Calculated properties

LDA predicts that rhombohedral Ge1 Pt2 Si1 Ti2 (space group R3m) has a volume per atom of 16.7 Å³ per atom.